Formula; Symmetry; Case; Functional; Remark; Result
InP; -; Sn-for-P substitution (Sn_P), q = -1, defect density 1×10²⁰ cm⁻³, without phonon-carrier scattering; PBEsol (partly with r²SCAN force constants) + T-matrix and Boltzmann transport; "the same calculation in r2SCAN missed its lab check on dopants that give free carriers; the defect's scattering is probably a little low"; "mean phonon-defect scattering rate (0.5 THz) 0.079 ns⁻¹; mean phonon-defect scattering rate (1 THz) 4.2 ns⁻¹; mean phonon-defect scattering rate (1.5 THz) 92 ns⁻¹; mean phonon-defect scattering rate (2 THz) 55 ns⁻¹; mean phonon-defect scattering rate (3 THz) 3.2 ns⁻¹"
beta-Ga2O3; C2/m; Cl on O's site, threefold (two octahedral Ga neighbors) O site, charge +1, no free-carrier scattering, 1e20 defects/cm³; HSE06 (partly with r²SCAN force constants) + T-matrix and Boltzmann transport; "the same calculation in r2SCAN missed its lab check on dopants that give free carriers; the defect's scattering is probably a little low; the longest shear waves are probably too slow"; mean phonon-defect scattering rate (1 THz) 0.17 ns⁻¹